DFT results

formula & case & functional & remark & result \\
\hline
interface model of orthorhombic Hf0.5Zr0.5O2(100) on a-SiO2 & O vacancy (charge +2; 3.0 Å into the orthorhombic Hf0.5Zr0.5O2 from the interface; nearest its centre are O at 2.2 Å, O at 2.2 Å and Hf at 2.3 Å) in a stack & PBEsol on HSE06 geometries & atoms' shifts narrowly missed their lab check; one small model of the interface; the alloy is an ordered stand-in & initial-state contribution to the defect-induced O 1s binding-energy shift of an atom 3.3 Å from the defect's center 0.46 eV; initial-state contribution to the defect-induced O 1s binding-energy shift of an atom 3.5 Å from the defect's center 0.23 eV; initial-state contribution to the defect-induced O 1s binding-energy shift of an atom 3.6 Å from the defect's center 0.46 eV; initial-state contribution to the defect-induced Zr 3d binding-energy shift of an atom 3.6 Å from the defect's center 0.49 eV; initial-state contribution to the defect-induced O 1s binding-energy shift of an atom 3.7 Å from the defect's center 0.16 eV \\
amorphous HfO2 on amorphous SiO2 & interstitial O (charge -2; 1.4 Å into the amorphous SiO2 from the interface; nearest its centre are O at 0.0 Å, Si at 1.6 Å and Hf at 2.0 Å) in a stack & PBEsol on HSE06 geometries & atoms' shifts narrowly missed their lab check; one small model of the interface; includes a wider rearrangement of the stack; a lower structure may be missing & mean defect-induced chemical shift of the oxygen 1s binding energy (initial state, 2 atoms at 3.5 Å from the defect centre) -0.25 eV; initial-state contribution to the defect-induced Hf 4f binding-energy shift of an atom 3.8 Å from the defect's center -0.31 eV; initial-state contribution to the defect-induced Si 2p binding-energy shift of an atom 4.0 Å from the defect's center -0.49 eV \\